DFT results

When tetragonal LiCu₂SbS₄ (I4̄, tetragonal) is calculated with PBEsol, the formation enthalpy is -0.45 eV per atom.